CuInSe2 (P-4m2) was studied in r2SCAN+rVV10, where its average QTAIM charge of Cu equals 0.41 e, its average QTAIM charge of In equals 1.10 e and its average QTAIM charge of Se equals -0.76 e.